Crystal  Case  Theory  Remark  Passivation energy gain relative to 4 free H atoms (positive = bound), for charge +2 both with and without the added atoms [eV]  Binding energy (positive if bound) relative to 4 free H atoms (Fermi level at the VBM of 4H-SiC) [eV]
Si vacancy with added 4 H near the interface of nitrided SiO2 on 4H-SiC(11-20)  4H-SiC side, 2.2 Å from interface no. 1  HISS  one site in one model; the defect moves or rebonds away from this site; not checked against measurements  12.93  13.12